Calculated properties

r2SCAN+rVV10 run on PSb4Te7 (P-3m1, no. 164) finished: electronic DOS at the Fermi energy = 0.34 per eV per atom
DFT-r2SCAN run on Nb2W6Mo3 (C2/m) finished: ⟨V_Bader⟩(Nb) = 14.6 Å3, ⟨V_Bader⟩(W) = 16.9 Å3, ⟨V_Bader⟩(Mo) = 15.7 Å3
DFT-HSE06 run on Ga2O4Sr (Ama2, no. 40) finished: calculated band gap = 4.52 eV; vs expt.: Ga2O4Sr (phase not stated): optical gap = 4.7 eV (optical absorption)
DFT-r2SCAN run on AgCeNSe (P4/nmm, no. 129) finished: in-plane (ab) electron effective mass = 8.1 m₀, effective electron mass in the c direction = 6.2 m₀
r2SCAN shifted to the HSE06 gap run on Se4TiV2 (C2/m, no. 12) finished: index of refraction at 589 nm along a principal axis tilted 53° from a = 2.33, n (E ∥ b, λ = 589 nm) = 2.97, n(589 nm) at 24° from c = 3.33
DFT-r2SCAN run on Ca3Rh8Sr (R3m, no. 160) finished: G = 46.1 GPa, Young's modulus E = 124 GPa, Poisson's ratio = 0.34, ρ = 7.95 g/cm^3, B = 131 GPa, universal anisotropic index = 0.11
DFT-HSE06 run on perovskite CaO3Pb finished: calculated direct band gap = 1.71 eV, calculated SOC-corrected band gap = 1.70 eV, calculated spin-orbit-corrected direct band-gap energy = 1.70 eV
DFT-r2SCAN run on AgCoSe2 (C2/m) finished: dip position in the reflection spectrum = 450 nm, reflectance R(λ_dip) = 36 %
DFT-r2SCAN run on Rb2Pt3US6 (Fmmm) finished: μ_0M = 0.076 T
r2SCAN+rVV10 run on As2HgK2Zn (P-6m2, no. 187) finished: N(E_F) with SOC = 0.015 per eV per atom
DFT-r2SCAN run on FrRbAu2 (Amm2) finished: formation energy per atom = -0.31 eV per atom
r2SCAN+U run on LaMoO4 (C2/c) finished: Curie–Weiss temperature = -7.9 K
r2SCAN+rVV10 run on C2H5KN3O3PS2 (P-1, no. 2) finished: ⟨V_Bader⟩(S) = 35.1 Å3
DFT-HSE06 run on C11H18O3S2 (P21) finished: calculated band gap = 5.12 eV
r2SCAN+U run on Cd2MnO6Pa (P-1, no. 2) finished: effective mass of electrons = 5.10 m₀
DFT-r2SCAN run on BaO4Rb2Sn (I-4, no. 82) finished: volume per atom = 22.9 Å3/atom